Within HSE06, an O vacancy near the interface of SiO2 on Si3N4 (model 2) (5.4 Å into the amorphous SiO2 from interface 1, at a site bonded to 2 Si) (remark: one site in one model; one charge is only metastable; the carrier is trapped on other atoms nearby; its rebonding leaves an atom further out short of a bond; this method missed its lab check; includes rebonding) is found to have a vertical transition level relative to the a-Si3N4 valence band maximum, q = +1 → 0 of 4.13 eV, a relaxation energy after the vertical transition from charge +1 to 0 of 4.37 eV and a configuration coordinate displacement ΔQ for the +1/0 transition of 16.9 amu^½ Å.